PBEsol predicts that PdAu2AgIn [P3m1] (remark: without LO-TO splitting) has a highest-frequency Γ mode without LO–TO splitting of 176 cm^-1.
r²SCAN+rVV10 predicts that SSc3Se2 [Cmcm, No. 63] (remark: doubtful: it includes the strain energy of another functional's geometry) has a ΔE_f of -1.93 eV per atom.
PBEsol predicts that CoSi2Zr2 [C2/m, No. 12] (uniaxially strained by -3% along [100]) (remark: without LO-TO splitting) has a highest-frequency Γ mode without LO–TO splitting of 430 cm^-1.
HSEsol predicts that Fe2Ga3Ru [P4/mmm, No. 123] (remark: doubtful: it relaxed to a cell whose proportions differ from the given one's by over 8%) has a magnetic moment of 0.91 μB per atom.
r²SCAN gives Al5GaP6 [Pmm2, No. 25] a Voigt–Reuss–Hill shear modulus of 53.23 GPa, a Young's modulus (Voigt–Reuss–Hill average) of 133.6 GPa, a ν_VRH of 0.255, a Vickers hardness H_V from an empirical formula of 8.037 GPa and a longitudinal acoustic velocity (polycrystalline average) of 7.824 km/s.
r²SCAN gives Cd2O6SrTe [R-3, No. 148] a low-frequency dielectric constant of 15.7.
PET-MAD-S 1.6 (machine-learned potential) predicts that Al3Ge2LiY3 [P-62m, No. 189] has an atomic volume of 20.1 A^3/atom.
PET-OMat-S (machine-learned potential) gives AlB2P2As [I-4m2] (+3% biaxial strain in the (100) plane) a strain energy of 22.99 meV per atom and a half-trace of the in-plane stress tensor (compression negative) of 7.781 GPa.
HSE06 predicts that La4O4STe [Cmmm, No. 65] has a m_e* of 0.55 m₀.
OFR2 gives O3ScY [Imma, No. 74] a ΔE_f of -3.62 eV per atom.
PBEsol predicts that Ge2LaMnPd [F222, No. 22] has an a of 5.985 Å, a cell length b of 5.992 Å, a c-axis length of 10.42 Å, a ρ of 7.917 g/cm^3, an average nearest-neighbor distance ⟨d_NN⟩ of 2.654 Å and a mean interatomic distance between palladium and its 4 nearest neighbouring atoms of 2.505 Å.
RPA@r²SCAN gives GaPtV [F-43m, No. 216] a ΔE_f of -0.48 eV per atom.